Q: What does PBE give for HfVO4 (P21/c) (remark: doubtful: the average over energy may be far from the value at the Fermi level itself, and can even change the other way)?
A: The density of states within about 0.4 eV of the Fermi level is 0.418 states/eV per atom.

Task: estimate the MACE-MPA-0 (machine-learned potential) result for La3GdO6 (P3m1).
Answer: elastic constant C44 54.16 GPa

Task: estimate the PBE result for Zr3N2O3 (Cmcm, orthorhombic) ((001) biaxial strain, ε = -1.2%).
Answer: lattice constant a 4.014 Å, lattice constant b 10.56 Å, lattice constant c 10.79 Å, density 5.075 g/cm³, mean distance to the nearest neighbour 2.094 Å and shortest distance from O to its first shell of neighbours 2.074 Å

Q: What does PBEsol give for WMoC (R3m)?
A: The calculated band gap is 0.00 eV.

When unstrained V2O3 (R-3c) is measured, the ordered moment is 1.2 μB (for V).
Task: estimate the PBEsol result for rhombohedral V2O3 ((10-10) biaxial strain, ε = -2%).
Answer: largest spin moment on one atom 0.999 μB, energy relative to the unstrained cell 9.804 meV/atom and mean in-plane stress, positive in tension -7.665 GPa

Task: estimate the GLLB-SC result for anti-Ruddlesden-Popper Ca4Sb2O ((001) biaxial strain, ε = -0.8%).
Answer: electron effective mass 0.25 electron masses

Task: estimate the PBE result for ZnPbSeTe (P3m1, trigonal) (cell parameters taken from ZnHgSeTe).
Answer: density of states at the Fermi level 0.036 states/eV per atom

Q: What does PBE give for an atomically thin sheet of MoSeTe?
A: The lattice constant a is 3.376 Å, the lattice constant b is 6.067 Å, the mean distance to the nearest neighbour is 2.646 Å and the height between the outermost atoms is 4.199 Å.

Task: estimate the PBEsol result for Pb3HfTi2O9 (P4mm, tetragonal) (remark: doubtful: it relaxed to a cell whose proportions differ from the given one's by over 8%).
Answer: calculated band gap 1.53 eV

Q: What does PET-OMAD-S (machine-learned potential) give for TaNbW2Mo2 (Amm2, orthorhombic) (-1% strain applied along the [010] axis)?
A: The volume is 16.1 Å³ per atom.

Q: What does LDA give for an atomically thin sheet of GeSb2Se4 (uniaxial ΔL/L_0 = -1% along the in-plane direction orthogonal to a shortest lattice vector) (remark: doubtful)?
A: The electron affinity is 4.73 eV.

Task: estimate the WC result for Fe3Co3Si2 (R3m, rhombohedral).
Answer: largest spin moment on one atom 2.675 μB

Q: What does B3LYP give for CaTiMoO6 (P312) (+2% uniaxial strain along [0001])?
A: The calculated smallest direct gap is 4.500 eV.

Q: What does SevenNet-l3i5 (machine-learned potential) give for Ir2PtCoSi4 (Pm, monoclinic) (remark: without LO-TO splitting)?
A: The highest zone-center phonon is 414 cm⁻¹.

Q: What does WC give for HfTi3Si8 (C222, orthorhombic) ((001) biaxial strain, ε = +2%)?
A: The density of states within about 0.4 eV of the Fermi level is 0.356 states/eV per atom.

Q: What does PBE give for CrTiN2 (P4/mmm, tetragonal) (-1% strain applied along the [001] axis)?
A: The density of states within about 0.2 eV of the Fermi level is 0.344 states/eV per atom, the mean Fermi velocity is 5.353 10⁵ m/s, the spin polarisation near the Fermi level is -13.91 %, the largest spin moment on one atom is 2.300 μB, the energy relative to the unstrained cell is 1.951 meV/atom and the uniaxial stress, positive in tension is -6.022 GPa.

Task: estimate the r2SCAN+rVV10 result for ZrPtSe4 (C2/m, monoclinic).
Answer: mean distance from the Zr site to its 6 nearest neighbours 2.685 Å

Task: estimate the PBE result for HfZr2N3 (P2/m, monoclinic).
Answer: lattice constant a 5.605 Å, lattice constant b 3.228 Å, lattice constant c 7.927 Å, density 9.330 g/cm³, mean distance to the nearest neighbour 2.273 Å and β of the conventional cell 90.09 °

Measurements on AlAs (F-43m) find a shear modulus of 42.4 GPa and a Young's modulus of 116 GPa.
Task: estimate the PBEsol result for wurtzite AlAs (P6_3mc, hexagonal).
Answer: shear modulus (Hill average) 37.86 GPa, Young's modulus (Hill average) 96.68 GPa, elastic constant C11 128.0 GPa, elastic constant C12 50.60 GPa and elastic constant C13 36.67 GPa

Task: estimate the r2SCAN result for Rh5B4 (P63/mmc) (at 20 GPa).
Answer: calculated band gap 0.00 eV

Task: estimate the PBEsol result for ZrSn2SiO8 (P3m1, trigonal) (cell parameters taken from TiSn2SiO8).
Answer: hole mass (harmonic mean over directions) 3.736 m_e

Task: estimate the LDA result for GeSc2Te4 (F222, orthorhombic).
Answer: volume 27.3 Å³ per atom

Q: What does EAM (force field) give for L10 FeNi (P4/mmm) (-1% biaxial strain in the (001) plane) (remark: without LO-TO splitting)?
A: The highest zone-center phonon is 504 cm⁻¹.

Task: estimate the BLYP result for rock-salt ScS (Fm-3m, cubic) ((110) biaxial strain, ε_∥ = +1.5%, ε_⊥ = 0) (remark: without LO-TO splitting).
Answer: highest zone-center phonon 257 cm⁻¹